4H-silicon carbide, tin atom occupying a carbon lattice site, 4H polytype, hexagonal (h) C site, neutral by HSE06 (partly with r²SCAN force constants) + T-matrix (remark: not checked against measurements; from a small supercell, whose images affect the defect strongly) → resonance frequency for phonon scattering 4.0 THz